Simulation summary

With HSE, we obtain for N on C's site next to a vacancy of Si in 4H-SiC (P63mc) (4H polytype, charge -1, spin 1, on the hexagonal site of C and the quasi-cubic site of Si, about Cs symmetry, nucleus: C with 4 Si at 1.87 to 1.90 Å, 2.95 Å from the atom with the most spin, mean of 2 alike) a principal ¹³C hyperfine coupling constant of smallest magnitude of 3.58 MHz, a middle principal component of the carbon-13 HFC tensor (ordered by magnitude) of 3.60 MHz, a largest-magnitude principal component of the carbon-13 HFC tensor of 11.6 MHz and a core-polarization correction to the ¹³C Fermi-contact hyperfine coupling of -2.77 MHz.
Calculations on the (H$_{\mathrm{i}}$ + V$_{\mathrm{C}}$) complex in C (Fd-3m) (charge -1, spin 1, about C3v symmetry, nucleus: C with 1 H at 1.07 Å and 3 C at 1.51 Å, 2.73 Å from the atom with the most spin) with HSE yield a principal ¹³C hyperfine coupling constant of smallest magnitude of -8.98 MHz, a middle principal component of the carbon-13 HFC tensor (ordered by magnitude) of -9.43 MHz, a largest-magnitude principal component of the carbon-13 HFC tensor of -9.43 MHz and a core-polarization correction to the ¹³C Fermi-contact hyperfine coupling of 0.34 MHz.